V$_{\mathrm{Ga}}$ (q = 0) (site 2 of 4) in Ga$_4$Se$_3$S (space group Pmc2$_1$) (32-atom cell) was studied in GAM (remark: doubtful: the moment doesn't fit the electron count, so bands are partly filled on this k-mesh), where its net spin magnetisation per cell equals 0.630 μB and its largest atomic spin magnetic moment equals 0.136 μB.

Within GAM, a neutral Pd vacancy in Sr3Pd6Bi2Sb (space group P-3m1) (36-atom cell) is found to have an average DOS within approximately ±0.4 eV of the Fermi level of 0.350 states/eV per atom.

Cl$_{\mathrm{Se}}$ in NaAlSe$_2$ (space group I-42d) (1 in 16) was studied in DFT-r2SCAN, where its theoretical maximum gap around the Fermi energy equals 2.570 eV and its theoretical HOMO-LUMO gap equals 0.207 eV.

Ta$_{\mathrm{Mo}}$ (site 2 of 3) in Mo$_3$S$_5$Se (space group P3m1) (1 in 12) was studied in DFT-r2SCAN (remark: doubtful: it includes the strain energy of another functional's geometry), where its energy of substitution equals -0.68 eV.

Within DFT-PBEsol, Ni substituting for Mg in Mg2GeO4 (space group I41/amd) (1 in 8) is found to have a net spin magnetisation per cell of 1.999 μB, a largest atomic spin magnetic moment of 1.517 μB and a median photon energy hν for optical transitions of 10.06 eV.

Within DFT-r2SCAN, Sn$_{\mathrm{Cr}}$ (q = 0) in CrSnO$_2$ (space group P6$_3$/mmc) (32-atom cell) is found to have a mean radial shift ⟨Δr⟩ of the defect's first neighbours (negative if inward) of 0.048 Å and a displacement d$_{max}$ of the most displaced host atom of 0.093 Å.

Within HSE03, B$_{\mathrm{C}}$ in Sc$_2$ZrAlC (space group P4/mmm) (1 in 6) is found to have an average DOS within approximately ±0.4 eV of the Fermi level of 0.330 states/eV per atom.

Zr$_2$Ti$_2$Al$_3$ (space group Cmmm) was studied in DFT-r2SCAN, where its lattice parameter a equals 5.280 Å, its b equals 9.146 Å, its lattice constant c equals 5.203 Å, its ρ$_{calc}$ equals 4.747 g/cm^3, its ⟨d$_{NN}$⟩ equals 2.695 Å and its average distance from Zr to its 15 nearest neighbors equals 3.130 Å.

Pt$_4$SSe$_4$Te$_3$ (space group P1) was studied in r2SCAN+rVV10, where its average DOS within approximately ±0.4 eV of the Fermi level equals 0.265 states/eV per atom.

Ru$_3$PtAl$_4$ (space group R-3m) was studied in PBEsol+DMFT, where its largest screened d-shell local moment in the paramagnetic phase equals 0.034 μB, its max. d-shell μ$_{inst}$ equals 1.357 μB and its quasiparticle mass enhancement 1/Z equals 1.110.

Within optB88-vdW, Sb$_{\mathrm{Sn}}$ (site 1 of 4) in Ba$_2$Ga$_3$Sn$_5$ (space group C222) (1 in 15) is found to have an average DOS within approximately ±0.4 eV of the Fermi level of 0.422 states/eV per atom.

Within DFT-PBEsol, V$_{\mathrm{Ca}}$ (q = 0) in CaFeSbO$_5$ (space group C2/c) (32-atom cell, from the pure elements) is found to have a formation energy E$_f$ of 7.66 eV.

Within v2-sregTM, orthorhombic tantalum rhenium selenide (Ta3ReSe8) (space group Imm2, No. 44) is found to have an average DOS within approximately ±0.4 eV of the Fermi level of 0.378 states/eV per atom.

Within PET-OMat-S (machine-learned potential), a neutral Pb vacancy (next to 2 S, 3 Se and 1 Te) in Pb5SSe3Te (space group Cm) (30-atom cell, from the pure elements) is found to have a formation energy E$_f$ of 1.68 eV.

Within DFT-HSE06, the (010) surface of GdSeO3Cl (space group Pnma) (7.0 Å film) is found to have a CBM depth below vacuum of 2.32 eV.

W$_3$FeS$_4$ (space group P-1) was studied in DFT-r2SCAN, where its V/N equals 17.1 Å^3/atom.